Simulation summary

beta-MoB, under uniaxial strain of +1.6% in the [010] direction by DFT (LDA) (remark: doubtful: the k-mesh, or the interpolation on it, may be too coarse) => DOS near E_F (about ±0.2 eV) 0.470 states/eV per atom, mean Fermi velocity ⟨v_F⟩ 5.697 10⁵ m/s
PdPt2Fe2Mn (space group P4/mmm) by revTPSS => DOS near E_F (about ±0.2 eV) 0.652 states/eV per atom, degree of spin polarisation around E_F -45.38 %, largest on-site spin moment 3.727 Bohr magnetons
TaNiGa (space group Cmcm), -2% biaxial strain in the (010) plane by DFT-HSE06 => DOS near E_F (about ±0.2 eV) 0.260 states/eV per atom
Al4Co3Ni (space group P4/mmm) by DFT-r2SCAN => DOS near E_F (about ±0.2 eV) 0.546 states/eV per atom, isotropic shear modulus μ (Hill approximation) 92.35 GPa, E_VRH 238.9 GPa, elastic constant C11 299.9 GPa, elastic constant C12 111.6 GPa, elastic constant C13 175.7 GPa
TaTi5Sb2 (space group P-4m2), +2% uniaxial deformation along [001], cell otherwise fixed by DFT-PBEsol (remark: doubtful: the average over energy may be far from the value at the Fermi level itself, and can even change the other way) => DOS near E_F (about ±0.2 eV) 1.564 states/eV per atom
IrV4Nb (space group F-43m) by HISS => DOS near E_F (about ±0.2 eV) 0.843 states/eV per atom
TaIrCo6 (space group P4/mmm) by DFT (LDA) (remark: doubtful: the smearing may have much effect on the result) => DOS near E_F (about ±0.2 eV) 1.552 states/eV per atom, degree of spin polarisation around E_F 17.70 %, largest on-site spin moment 0.622 Bohr magnetons
Mo3W2Ta3 (space group Immm), under uniaxial strain of +1.6% in the [010] direction by DFT-r2SCAN => DOS near E_F (about ±0.2 eV) 0.457 states/eV per atom, E(ε) − E(0) 3.461 meV per atom, uniaxial stress σ (positive in tension) 4.139 GPa